Simulation summary

## hafnium cobalt tin telluride (Hf2Co2SnTe) [P-4m2]
r2SCAN+rVV10 results
formation energy: -0.6 eV/atom

## Ba4Hf3Nb4O15 [P4/mmm]
r2SCAN results
formation energy: -3.3 eV/atom

## scandium rhenium nitride (ScRe3N6) [P63/mcm]
r2SCAN results
formation energy: -0.6 eV/atom

## PdRuSi2Te2 [P21/c]
r2SCAN+rVV10 results
formation energy: -0.3 eV/atom